Simulation summary

We ran r2SCAN-D4/SMD//B3LYP-D4 on the aqueous cleavage of the Si-N bond of SiF3-NHCH3 (a cluster model of SiCN) by HF with H3O⁺ (3 further explicit waters, etchant at 1 mol/L, its parts already together, associative path) (remark: this method missed its lab check; no saddle was found, so a constrained structure stands in for it; in ωB97M-V/SMD it lies below a neighboring minimum, so is no barrier from that side) and found that its Gibbs energy of the first transition state relative to the separated reactants (Si-O forms, 25 °C) is 33.3 kJ/mol.
When a free-standing (001) film of 8 cation layers cut from polar orthorhombic (Pca21) HfO2 (polar axis c, 1×2 cell, with 1 × (O²⁻ added on the positive face and O²⁻ taken off on the negative face) per 52 Å² cell) is calculated with r2SCAN+rVV10 (remark: not checked against measurements; the k-mesh can miss a band edge), the electron affinity (polarization's negative face) is 3.72 eV.
We ran transition-state theory on RPBE with r2SCAN+rVV10's prefactor on a single Fe adatom on bare TaC(100) (remark: the same calculation in r2SCAN+rVV10 missed its lab check on barriers) and found that its rate per path of hopping in the easiest direction (25 °C) is 4.6e+06 s⁻¹, its rate per path of hopping in the easiest direction (100 °C) is 5.6e+07 s⁻¹, its rate per path of hopping in the easiest direction (250 °C) is 9.6e+08 s⁻¹ and its rate per path of hopping in the easiest direction (400 °C) is 4.7e+09 s⁻¹.
We ran DD-r2SCAN + one-dimensional multiphonon theory with HSE06 coupling on the H–O complex (H_i–O_i) in zinc-blende SiGe (an ordered alloy, net spin 1 μB at charge 0 and 0 μB at charge -1) (remark: one charge is never the lowest (negative U); such values missed their lab check badly, and real capture can be far faster) and found that its direct multiphonon capture cross-section at 300 K (electron capture at charge 0) is 7.8e-15 cm².
When an O atom (of a hydroxyl; neighbours Zn at 1.94 Å (which has 4 O), Zn at 1.99 Å (5 O), Zn at 2.07 Å (5 O); H at 0.991 Å; 0.99 Å from the defect) at interstitial H (charge +1; as a hydroxyl; nearest metals Zn at 2.3 Å, Zn at 2.4 Å, Zn at 2.5 Å, Ga at 2.8 Å and Zn at 2.8 Å) in amorphous phase of In-Ga-Zn-O with 1:3:6 cation stoichiometry (1 eV broadening, energy scale calibrated to ZnO's measured peak) is calculated with r2SCAN with half a core hole (remark: such values missed their lab check; a learned potential made the glass), the onset of the O K-edge absorption (where the cross-section reaches 0.25 Mb) is 534.07 eV, the centroid of the O K-edge absorption (over 528 to 548 eV) is 540.52 eV, the peak energy of the O K-edge absorption (1st of 4 peaks) is 537.3 eV, the peak energy of the O K-edge absorption (2nd of 4 peaks) is 540.0 eV, the peak energy of the O K-edge absorption (3rd of 4 peaks) is 542.2 eV and the peak energy of the O K-edge absorption (4th of 4 peaks) is 546.3 eV.
When lithium and boron co-doped ZnO, rocksalt phase, at 8.33% and 8.33% of the cation sites, respectively (stress-free, one quasi-random Zn40Li4B4O48 cell) is calculated with PBEsol (remark: not checked against measurements), the lattice constant a is 4.266 Å.
When the reaction O-SiMe(OMe)2* + H2O → O-SiMe(OH)(OMe)* + MeOH (co-reactant's ligand exchange; following O-H* + SiMe(OMe)3 → O-SiMe(OMe)2* + MeOH; the grafted Si is bonded to one O of the surface) on α-cristobalite SiO2(101) with a single-silanol density of 4.9 nm⁻² (1.63 nm² cell) is calculated with transition-state theory on HSE06-D3(BJ)//r2SCAN+rVV10 with a CCSD(T) cluster correction (remark: r2SCAN+rVV10 missed its lab check on barriers; a higher saddle may lie on the way), the log10 of the rate constant of crossing the barrier in s⁻¹ (from the adsorbed state, 300 °C) is -0.5 and the log10 of the rate constant of crossing the barrier in s⁻¹ (from the adsorbed state, 400 °C) is 1.2.
We ran RPBE//r2SCAN+rVV10 on the reaction SiH3(NiPr2) → SiH3* + NiPr2* (dissociative adsorption) on bare Ta(110) surface (1.23 nm² cell) (remark: not checked against measurements; other bonds change too) and found that its reaction energy (from the separated reactants to the product) is -1.83 eV.
When the reactant complex of the gas-phase reaction Al(CH3CH(CH3)O)(CH3)2 + SiCl(OSiH3)3 → Al(CH3CH(CH3)O)(CH3)Cl + Si(CH3)(OSiH3)3 (singlet; second reactant: a molecular model of a chloride; surface modeled: silica) is calculated with ωB97X-D3(BJ), the entropy at 298 K and 1 bar relative to the separated reactants is -238.9 J/(mol K), the Al-O distance (additional bond between the two reactants) is 1.89 Å, the Al-O Mayer bond order (additional bond between the two reactants) is 0.55, the O-Si distance (additional bond between the two reactants) is 1.92 Å, the O-Si Mayer bond order (additional bond between the two reactants) is 0.58 and the total Hirshfeld charge on the first reactant's atoms is 0.05 e.
When the homogeneous gas-phase protolytic reaction between TaF5 and HBr producing TaBrF4 and HF is calculated with transition-state theory with Eckart tunneling on PW6B95-D3(BJ)//ωB97X-D3(BJ) (remark: the same calculation in ωB97M-V missed its lab check on rates), the log10 of the rate constant in cm³ molecule⁻¹ s⁻¹ (100 °C, high-pressure limit) is -16.9, the log10 of the rate constant in cm³ molecule⁻¹ s⁻¹ (200 °C, high-pressure limit) is -16.1, the log10 of the rate constant in cm³ molecule⁻¹ s⁻¹ (300 °C, high-pressure limit) is -15.5 and the log10 of the rate constant in cm³ molecule⁻¹ s⁻¹ (400 °C, high-pressure limit) is -15.1.
We ran RPBE on rescaled r2SCAN geometries on He trapped at a vacancy of Si in ZrSi2 in Cmcm, #63 (the lowest of the inequivalent Si sites, He next to 4 Zr and 6 Si) (remark: not checked against measurements) and found that its binding energy of interstitial He to the vacancy (positive if they attract, without zero-point energy) is 1.72 eV and its binding energy of interstitial He to the vacancy (positive if they attract, with zero-point energy from r2SCAN) is 1.78 eV.
We ran PBEsol on the band of the bend of NH bonded to three Al (the 3rd highest in wavenumber of 4 such; 2 modes per cell) at the reacting site before the step N-H* + N-Hf(NH2)3* → (N)2Hf(NH2)2* + NH3 (earlier: HfCl4 binds at N-H and loses Cl as HCl, then NH3 replaces the grafted group's Cl with NH2, releasing HCl (three times)) on (10-10) surface of AlN with one NH2 group bonded to each outermost aluminum and one hydrogen atom to each outermost nitrogen (0.9 nm² cell) (remark: not checked against measurements; another conformer than in r2SCAN+rVV10) and found that its infrared intensity (per cell, field normal to the surface) is 48 km/mol.
When Cl diffusion along the Σ5 (310)[001] symmetric tilt grain boundary in fcc Ag is calculated with PBEsol (remark: the same calculation in r2SCAN missed its lab check), the segregation energy from its most stable site in bulk Ag (negative if bound) is -0.67 eV.
We ran transition-state theory with Eckart tunneling on ωB97M-V//ωB97X-D3(BJ) on the gas-phase protolysis MoCp2Cl2 + CH3OH → Mo(CH3O)CpCl2 + CpH (remark: this method missed its lab check on rates; needs a change of spin, so may be far slower; another path, which needs no crossing of spins, may set the rate) and found that its log10 of the rate constant in cm³ molecule⁻¹ s⁻¹ (100 °C, triplet path, high-pressure limit) is -28.5, its log10 of the rate constant in cm³ molecule⁻¹ s⁻¹ (200 °C, triplet path, high-pressure limit) is -25.5, its log10 of the rate constant in cm³ molecule⁻¹ s⁻¹ (300 °C, triplet path, high-pressure limit) is -23.5 and its log10 of the rate constant in cm³ molecule⁻¹ s⁻¹ (400 °C, triplet path, high-pressure limit) is -22.1.
We ran r2SCAN on a Zn atom (bonded to 3 O; to 4 O without the defect; 2.22 Å from the defect) at an O vacancy holding one H (charge +1; as H on metal; the missing O was bonded to 1 Ga and 2 Zn; nearest metals Ga at 1.7 Å, Zn at 2.0 Å, Zn at 2.2 Å, Zn at 2.9 Å and Zn at 3.8 Å) in amorphous Ga-Zn mixed oxide with a molar Ga-to-Zn ratio of 1:1 (remark: such values missed their lab check; a learned potential made the glass) and found that its quadrupole coupling C_Q of ⁶⁷Zn is 46.3 MHz and its field-gradient asymmetry η is 0.63.
We ran RPBE on r2SCAN geometries on a Sb-for-Si substitution in IrSi in Pnma, #62 (rich limits set by the pure elements or spontaneous vacancies, ignoring other compounds) (remark: not checked against measurements) and found that its solution energy (Ir-rich, Sb from bulk Sb) is 0.11 eV and its solution energy (Si-rich, Sb from bulk Sb) is 1.44 eV.
When *CH3CH2I → *CH3CHI + *H on Rh(111) predosed with fluorine to 9.9 atoms nm⁻² (1.01 nm² cell) is calculated with harmonic transition-state theory on rev-vdW-DF2 (remark: this method missed its lab check on clean surfaces' barriers; any barrier to entering the layer is left out), the log10 of the reaction probability per collision from the gas (300 °C, if the layer doesn't block it) is 0.0.
When an O atom (neighbours Ga at 1.91 Å (which has 5 O), Zn at 2.01 Å (4 O), In at 2.18 Å (6 O); 2.69 Å from the defect) at an O vacancy with one H 2.7 Å away (charge 0; as H on metal; the missing O was bonded to 1 In, 1 Ga and 1 Zn; the metals nearest to the vacant site are In at 2.0 Å, Zn at 2.1 Å, Zn at 2.3 Å, Zn at 3.1 Å and In at 3.2 Å) in non-crystalline InGaZnO4 is calculated with r2SCAN (remark: not checked against measurements; a learned potential made the glass; the structure isn't a minimum in HSE06; it may ionize in a larger cell; this form is never the stable one in HSE06), the isotropic ¹⁷O hyperfine coupling is -93.0 MHz, the principal ¹⁷O hyperfine value (smallest in size) is -86.0 MHz, the principal ¹⁷O hyperfine value (middle in size) is -86.0 MHz and the principal ¹⁷O hyperfine value (largest in size) is -108 MHz.
We ran rev-vdW-DF2 on an ordered monolayer of the carboxylic acid C12H22O2 (R-COOH → RCOO* + ½ H2, R = undec-10-enyl) on pristine Ir(111) (3.93 molecules per nm², 1 per cell) (remark: not checked against measurements) and found that its work function of the uncoated surface is 5.78 eV.
When the dissociation of adsorbed SiClI2 into adsorbed SiClI and I on the Co/Si-terminated CoSi2(110) surface is calculated with RPBE//rev-vdW-DF2 (remark: not checked against measurements), the reaction energy (each species adsorbed separately) is -0.24 eV.
When Ti5Si3(0001), Si/Ti-terminated: cyclo[CCHCHCHCH]* → cyclo[CCCHCHCH]* + H* is calculated with harmonic transition-state theory on optB88-vdW//rev-vdW-DF2 (remark: the same calculation in rev-vdW-DF2 missed its lab check on barriers; the program warned about an electronic state), the log10 of the forward rate constant in s⁻¹ (200 °C) is 10.4, the log10 of the forward rate constant in s⁻¹ (300 °C) is 10.8, the log10 of the forward rate constant in s⁻¹ (400 °C) is 11.1 and the log10 of the backward rate constant in s⁻¹ (300 °C, per site at unit coverages) is -3.6.
When the product-side complex on the gas-phase ligand-exchange pathway from Ta(CH3)F4 + Al(CH3)3 to Ta(CH3)2F3 + Al(CH3)2F (singlet) is calculated with ωB97X-D3(BJ), the entropy at 298 K and 1 bar relative to the separated reactants is -183.6 J/(mol K), the F-Al distance (additional bond between the two reactants) is 1.85 Å, the F-Al Mayer bond order (additional bond between the two reactants) is 0.51 and the total Hirshfeld charge on the first reactant's atoms is -0.02 e.
We ran PBE0-D3(BJ)/SMD//B3LYP-D4 on the aqueous cleavage of the B-O bond of BF2-OSi(OH)3 (a cluster model of borosilicate glass) by F⁻ with NH4⁺ (3 further explicit waters, etchant at 1 mol/L, its parts already together, associative path) (remark: this method missed its lab check) and found that its Gibbs energy barrier at 25 °C (largest rise from the reactants or any minimum reached first, even off the path) is 103.5 kJ/mol and its log10 of the Eyring rate per bond in s⁻¹ (25 °C, 1 mol/L of preassociated etchant) is -5.3.
We ran r2SCAN on HSE06 geometries on C on Al's site next to Ca on Al's site in alpha-Al2O3 in R-3c (charge -1, spin 1/2, about C1 symmetry, nucleus: O with 1 C at 1.43 Å and 3 Al at 1.91 to 2.11 Å, 1.43 Å from the atom with the most spin) and found that its quadrupole coupling eQVzz/h of ¹⁷O is -7.49 MHz and its net spin on the atom (in its Voronoi cell) is 0.051 electrons.
When the HCOOH* → CHOH* + O* step on the (0001) facet of Ru precovered with 0.6 p-cymene per nm² (1.59 nm² cell, cymene: p-cymene) is calculated with harmonic transition-state theory on rev-vdW-DF2 (remark: this method missed its lab check on clean surfaces' barriers; an adsorbed state may be short-lived), the log10 of the backward rate constant in s⁻¹ (300 °C, per site at unit coverages) is 3.4.
When the reaction Y* + F* + HI(g) → YI* + HF(g) at a top Y atom (originally bonded to 3 O and 3 F) on fluorinated Y2O3(111) surface of the bixbyite phase at a F coverage of 3.1 nm⁻² (1.94 nm² cell) is calculated with HSE06-D3(BJ)//r2SCAN+rVV10 (remark: not checked against measurements; a state may be metastable), the reaction energy of the ligand's uptake is -0.24 eV.
We ran r2SCAN+rVV10 on the etch step (*Ge)(*GeH)2Ge(NH2) + HF(g) → (*Ge)(*GeH)GeF(NH2) + *GeH2 (HF breaking the Ge-Ge chain bond) on H-terminated Ge(110) (one H per surface Ge atom) (1.36 nm² cell) (remark: this method missed its lab check on barriers) and found that its activation barrier (from the adsorbed state) is 2.29 eV, its transition-state energy (relative to the separated reactants) is 1.66 eV and its reverse barrier is 0.96 eV.
We ran harmonic transition-state theory on r2SCAN+rVV10//rev-vdW-DF2 on H elimination from adsorbed SiHCl3 to adsorbed SiCl3 on Si-terminated PtSi(011) (lattice axes b < a < c) carrying 6.3 Cl/nm² (1.58 nm² cell) (remark: the same calculation in rev-vdW-DF2 missed its lab check on clean surfaces' barriers; the surface itself rearranges; may be too fast, as any rise to the separated fragments isn't counted) and found that its log10 of the forward rate constant in s⁻¹ (200 °C) is -3.9, its log10 of the forward rate constant in s⁻¹ (300 °C) is -1.2, its log10 of the forward rate constant in s⁻¹ (400 °C) is 0.6 and its log10 of the reaction probability per collision from the gas (300 °C, if the layer doesn't block it) is -14.6.
When the gas-phase protolysis Rh(MeCp)(chd) + HI → Rh(chd)I + MeCpH (MeCpH: 1-methylcyclopentadiene, chd: 1,3-cyclohexadiene) is calculated with r2SCAN-D4//ωB97X-D3(BJ) (remark: the same calculation in ωB97M-V missed its lab check on transition metals' reaction enthalpies), the reaction enthalpy at 298 K is 55.6 kJ/mol.
We ran PBEsol on HSE06 geometries on the F–Hf complex (F_O–Hf_La) in A-type La2O3 (charge -1, spin 1/2, on the O site with 6 La at a mean 2.73 Å, about C1 symmetry, nucleus: La with 6 O at 2.35 to 2.91 Å and 1 F at 2.76 Å, with the most spin) (remark: the cell is far too small for this state; the isotropic part lacks core polarization) and found that its isotropic ¹³⁹La hyperfine coupling a is 39.6 MHz and its axial ¹³⁹La hyperfine coupling b (A∥ = a + 2b) is 8.33 MHz.
We ran ωB97M-V//ωB97X-D3(BJ) on the reactant complex of the gas-phase protolysis Ta(CH3)3Cl2 + CH3C(O)OH → Ta(CH3C(O)O)(CH3)3Cl + HCl (singlet) (remark: not checked against measurements) and found that its enthalpy at 298 K relative to the separated reactants is -45.8 kJ/mol.
We ran HSE06 on an O atom taking the place of an N dangling-bond atom backed by two Si and one Ga, near the interface of Si3N4 deposited on polar-face Al0.25Ga0.75N (1.4 Å into the amorphous Si3N4 from interface 1, the metal face, (0001), of Al0.25Ga0.75N against Si3N4) (remark: one site in one model; the defect moves or rebonds away from this site; not checked against measurements) and found that its passivation reaction energy (negative if exothermic) exchanging atoms with O2 molecules and N2 molecules (Fermi level at mid-gap of Al0.25Ga0.75N) is -3.17 eV.